Computed values

| formula | symmetry | method | magnetic moment [μ_B/atom] |
|---|---|---|---|
| Fe2Ni | Immm, #71 | AM05 | 1.94 |